Calculated properties

| compound | symmetry | system | method | remark | result |
|---|---|---|---|---|---|
| PKU-5 (Al4B6O15) | - | Ni on Al's site, site 3a at 0 0 0 | r2SCAN with HSE06 band edges | - | donor level (1+/0) above E$_v$ 1.47 eV; donor level (1+/0) below E$_c$ 6.30 eV; acceptor level (0/1−) above E$_v$ 2.49 eV; acceptor level (0/1−) below E$_c$ 5.27 eV; double acceptor level (1−/2−) above E$_v$ 7.26 eV; double acceptor level (1−/2−) below E$_c$ 0.50 eV |
| Dy2OS2 | P21/c | interstitial O | DD-RSH-CAM | 4f levels left out | transition level (2+/0) above E$_v$ 0.83 eV; transition level (2+/0) below E$_c$ 3.13 eV; transition level (0/2−) above E$_v$ 2.07 eV; transition level (0/2−) below E$_c$ 1.88 eV |
| monoclinic ZrO$_2$ | - | Si$_\text{Zr}$–Vac$_\text{Zr}$ | HSE06 | Si_Zr–v_Zr(-4) may not be converged; shallow levels aren't counted | lower limit of the stable charge-state range -4 e |
| Y$_5$Si$_{2.25}$In$_{0.75}$ | P6$_3$/mcm | statistically disordered mixed crystal | r2SCAN | - | atomic volume 25.9 Å3/atom |
| Lu$_{0.25}$Bi$_{0.75}$VO$_4$ | I4$_1$/amd | statistically disordered mixed crystal | r2SCAN | - | atomic volume 13.9 Å3/atom |
| Bi$_2$SiO$_5$ | Cmc2$_1$ | (100) facet, top layer a half-occupied layer of O, then Bi, from the bulk band edges | HSE06 | - | EA 0.35 eV |
| Li$_3$P$_7$ | P2$_1$2$_1$2$_1$ | - | r2SCAN with HSE06 band edges | - | p-type doping limit above the VBM 0.33 eV; n-type Fermi-level limit below the conduction band edge 1.01 eV |
| Si$_2$N$_2$O | Cmc2$_1$ | O$_\text{N}$–H$_\text{i}$ | HSE06 | - | binding energy E$_b$ for O$_\text{N}$ (q = +1) + H$_\text{i}$ (q = -1) ⇌ (O$_\text{N}$–H$_\text{i}$) (q = 0) (isolated defects minus complex) 2.75 eV |